Computed values

Formula, Symmetry, Case, Method, Remark, Result
cubic nickel monoaluminide, "Pm-3m, cubic", "free-standing [110] nanowire (d = 0.61 nm), wire stoichiometry Al5Ni5, 10 atoms in the 1D unit cell", PBEsol on rescaled r²SCAN geometries, "functionals differ widely on its moments; its moments gain little, and may vanish with more k-points", highest atom-resolved magnetic moment 0.00 Bohr magnetons
gas-phase reaction Al(C2H5)2(EtCp) → Al(C2H5)(EtCp) + C2H5, -, -, a collision-limit estimate on PBE0-D3(BJ) with Lindemann falloff, not checked against measurements, "upper bound on the rate constant as log10(k/s⁻¹), 300 °C, 100 Pa N2 -5.6"
cubic carbon, "Fd-3m, cubic", "O at a substitutional site (OC), minimum-energy configuration at every charge state", HSE, the spin is unsure, "defect relaxation volume for q = 0 4.2 Å³; (dE_f/dε_∥)_min over orientations, (001) biaxial strain, tension positive, q = 0 -274 meV/%; upper bound over defect orientations of the formation energy change per unit tensile biaxial strain in the (001) plane, defect charge 0 -99 meV/%; dE_f/dε for uniaxial stress ∥ [110] (ε > 0 in tension, q = 0, min. over orientations) -155 meV/%; strain sensitivity of the defect formation energy under [110] uniaxial tensile stress, signed maximum over orientations (q = 0) 57 meV/%"
reaction TiCl3(OH)⁺(g) → TiCl2(OH)⁺(g) + Cl(g), -, -, ωB97M-V//ωB97X-D3(BJ), not checked against measurements, E_diss at 0 K 1.44 eV